Simulation summary

With r2SCAN shifted to the HSE06 gap, we obtain for Na₄O₅W [P1̄, no. 2] a n (λ = 589 nm, E at 37° to c) of 1.87, a n(589 nm) at 46° from the b axis of 1.88 and a principal refractive index at 589 nm (39° from a) of 1.98.
Calculations on CdNpO₆Pd [P3̄1c, no. 163] with r2SCAN shifted to the HSE06 gap yield an ordinary-ray index of refraction at a wavelength of 589 nm of 2.75 and a refractive index nc at 589 nm of 2.39.
With r2SCAN shifted to the HSE06 gap, we obtain for MgO₆PtSc₂ [R3̄, no. 148] an ordinary-ray index of refraction at a wavelength of 589 nm of 2.17 and a refractive index nc at 589 nm of 2.24.
Calculations on BH₉N₃P [P2₁/c, no. 14] with r2SCAN+rVV10 shifted to the HSE06 gap yield a principal refractive index at 589 nm (25° from a) of 1.61, a refractive index n along [010] at λ = 589 nm of 1.64 and a n (λ = 589 nm, E at 35° to c) of 1.66.
With r2SCAN+rVV10 shifted to the HSE06 gap, we obtain for Se₄TeTi [C2/m, no. 12] a refractive index nc at 589 nm of 1.99, a refractive index n along [010] at λ = 589 nm of 3.08 and a n(589 nm) for E ⊥ bc of 4.02.
With r2SCAN+rVV10 shifted to the HSE06 gap, we obtain for At₆HfV [P3̄1m, no. 162] an ordinary-ray index of refraction at a wavelength of 589 nm of 2.53 and a refractive index nc at 589 nm of 3.15.
Calculations on Fr2SbF8 [C2/m] with r2SCAN shifted to the HSE06 gap yield a refractive index n along [010] at λ = 589 nm of 1.39, a principal refractive index at 589 nm (18° from a) of 1.40 and a n (λ = 589 nm, E at 41° to c) of 1.53.
Calculations on K4BaP2S8 [Ibam] with r2SCAN+rVV10 shifted to the HSE06 gap yield a refractive index na at 589 nm of 2.07, a refractive index n along [010] at λ = 589 nm of 2.10 and a refractive index nc at 589 nm of 2.05.